Simulation summary

| crystal | case | method | remark | result |
|---|---|---|---|---|
| Ir_6/ML-MoTe2 (ML = monolayer) | energetically best arrangement flat on the substrate | r2SCAN+rVV10 | the flat form isn't level | minimum intra-cluster Ir-Ir bond length 2.41 Å; minimum distance to surface Te atoms 2.49 Å; net Bader charge of the cluster -1.46 e; Hirshfeld net spin population N↑ − N↓ of the cluster 3.4 Bohr magnetons; cluster/support interaction energy with the isolated cluster kept at its adsorbed geometry (positive for attraction) 7.38 eV |
| Ir cluster with 2 atoms on Co(0001) | lowest-energy non-flat-lying structure | RPBE | - | minimum intra-cluster Ir-Ir bond length 2.27 Å; minimum distance to surface Co atoms 2.36 Å; net Bader charge of the cluster -0.42 e; Hirshfeld net spin population N↑ − N↓ of the cluster 1.3 Bohr magnetons; cluster/support interaction energy with the isolated cluster kept at its adsorbed geometry (positive for attraction) 3.70 eV |
| a 4-atom Ir cluster on bare wurtzite ZnO(10-10) | lowest flat-lying form | r2SCAN+rVV10 | the flat form isn't level | minimum intra-cluster Ir-Ir bond length 2.32 Å; minimum distance to surface O atoms 2.00 Å; net Bader charge of the cluster 0.07 e; Hirshfeld net spin population N↑ − N↓ of the cluster 4.0 Bohr magnetons; cluster/support interaction energy with the isolated cluster kept at its adsorbed geometry (positive for attraction) 5.85 eV |
| cluster of 4 Ir atoms on the bare monoclinic HfO2(-111) surface | energetically best arrangement flat on the substrate | r2SCAN+rVV10 | - | minimum intra-cluster Ir-Ir bond length 2.32 Å; minimum distance to surface O atoms 2.02 Å; net Bader charge of the cluster -0.04 e; Hirshfeld net spin population N↑ − N↓ of the cluster 1.9 Bohr magnetons; cluster/support interaction energy with the isolated cluster kept at its adsorbed geometry (positive for attraction) 6.23 eV |
| 4-atom Ir cluster on TiN(111), with a full layer of O in the places of the next N, and H on one O in three | energetically best arrangement flat on the substrate | r2SCAN+rVV10 | an idealized termination; the flat form isn't level | minimum intra-cluster Ir-Ir bond length 2.36 Å; minimum distance to surface O atoms 2.01 Å; net Bader charge of the cluster 0.31 e; Hirshfeld net spin population N↑ − N↓ of the cluster 5.2 Bohr magnetons; cluster/support interaction energy with the isolated cluster kept at its adsorbed geometry (positive for attraction) 3.31 eV |
| Ir cluster with 5 atoms on W(110) | energetically best arrangement flat on the substrate | r2SCAN+rVV10 | - | minimum intra-cluster Ir-Ir bond length 2.76 Å; minimum distance to surface W atoms 2.45 Å; net Bader charge of the cluster -3.96 e; Hirshfeld net spin population N↑ − N↓ of the cluster 0.0 Bohr magnetons; cluster/support interaction energy with the isolated cluster kept at its adsorbed geometry (positive for attraction) 30.53 eV |
| Ir_6 on clean rutile TiO2(110) | energetically best arrangement flat on the substrate | r2SCAN+rVV10 | the program warned about an electronic state; depends on the slab's thickness | minimum intra-cluster Ir-Ir bond length 2.29 Å; minimum distance to surface O atoms 2.14 Å; net Bader charge of the cluster 0.80 e; Hirshfeld net spin population N↑ − N↓ of the cluster 1.8 Bohr magnetons; cluster/support interaction energy with the isolated cluster kept at its adsorbed geometry (positive for attraction) 7.40 eV |
| a 2-atom Ir cluster on Mo(110), with half a layer of O in threefold hollows (2×1) | lowest form found, including any reaction with the surface | r2SCAN+rVV10 | it reacts with the surface, and a lower structure may well be missing | minimum intra-cluster Ir-Ir bond length 2.57 Å; minimum distance to surface O atoms 2.20 Å; net Bader charge of the cluster -1.02 e; Hirshfeld net spin population N↑ − N↓ of the cluster 0.0 Bohr magnetons; cluster/support interaction energy with the isolated cluster kept at its adsorbed geometry (positive for attraction) 9.62 eV |
| Ir_3 cluster on the clean TiC(100) surface | energetically best arrangement flat on the substrate | r2SCAN+rVV10 | - | minimum intra-cluster Ir-Ir bond length 2.51 Å; minimum distance to surface C atoms 1.86 Å; net Bader charge of the cluster -0.95 e; Hirshfeld net spin population N↑ − N↓ of the cluster 0.0 Bohr magnetons; cluster/support interaction energy with the isolated cluster kept at its adsorbed geometry (positive for attraction) 11.17 eV |
| Ir_2 cluster on the clean GaN(10-10) surface | lowest-energy non-flat-lying structure | r2SCAN+rVV10 | - | minimum intra-cluster Ir-Ir bond length 2.26 Å; minimum distance to surface N atoms 2.23 Å; net Bader charge of the cluster -0.06 e; Hirshfeld net spin population N↑ − N↓ of the cluster 2.0 Bohr magnetons; cluster/support interaction energy with the isolated cluster kept at its adsorbed geometry (positive for attraction) 3.57 eV |
| 5-atom iridium cluster supported on hydroxylated α-Al2O3(0001) bearing 15.3 bridging OH per square nanometre | lowest-energy non-flat-lying structure | r2SCAN+rVV10 | - | minimum intra-cluster Ir-Ir bond length 2.35 Å; minimum distance to surface O atoms 2.13 Å; net Bader charge of the cluster -0.18 e; Hirshfeld net spin population N↑ − N↓ of the cluster 4.8 Bohr magnetons; cluster/support interaction energy with the isolated cluster kept at its adsorbed geometry (positive for attraction) 2.93 eV |
| Ir cluster with 5 atoms on Rh(111) | energetically best arrangement flat on the substrate | GGA-PBEsol | - | minimum intra-cluster Ir-Ir bond length 2.52 Å; minimum distance to surface Rh atoms 2.52 Å; net Bader charge of the cluster -0.29 e; Hirshfeld net spin population N↑ − N↓ of the cluster 0.0 Bohr magnetons; cluster/support interaction energy with the isolated cluster kept at its adsorbed geometry (positive for attraction) 15.37 eV |
| Ir_2 cluster on α-cristobalite SiO2(101) with 4.9 single silanols per nm² | energetically best arrangement flat on the substrate | r2SCAN+rVV10 | the flat form isn't level | minimum intra-cluster Ir-Ir bond length 2.24 Å; minimum distance to surface H atoms 2.18 Å; net Bader charge of the cluster 0.04 e; Hirshfeld net spin population N↑ − N↓ of the cluster 3.9 Bohr magnetons; cluster/support interaction energy with the isolated cluster kept at its adsorbed geometry (positive for attraction) 1.37 eV |
| 3-atom Ir cluster on the bare α-MoO3(010) surface | energetically best arrangement flat on the substrate | r2SCAN+rVV10 | - | minimum intra-cluster Ir-Ir bond length 2.48 Å; minimum distance to surface O atoms 1.91 Å; net Bader charge of the cluster 1.39 e; Hirshfeld net spin population N↑ − N↓ of the cluster 0.9 Bohr magnetons; cluster/support interaction energy with the isolated cluster kept at its adsorbed geometry (positive for attraction) 7.59 eV |
| Ir_4 cluster on the clean ZrN(100) surface | energetically best arrangement flat on the substrate | r2SCAN+rVV10 | - | minimum intra-cluster Ir-Ir bond length 2.70 Å; minimum distance to surface N atoms 1.98 Å; net Bader charge of the cluster -2.49 e; Hirshfeld net spin population N↑ − N↓ of the cluster 0.4 Bohr magnetons; cluster/support interaction energy with the isolated cluster kept at its adsorbed geometry (positive for attraction) 16.87 eV |
| Ir cluster with 6 atoms on Ta(110) | energetically best arrangement flat on the substrate | r2SCAN+rVV10 | - | minimum intra-cluster Ir-Ir bond length 2.80 Å; minimum distance to surface Ta atoms 2.45 Å; net Bader charge of the cluster -6.00 e; Hirshfeld net spin population N↑ − N↓ of the cluster 0.0 Bohr magnetons; cluster/support interaction energy with the isolated cluster kept at its adsorbed geometry (positive for attraction) 39.29 eV |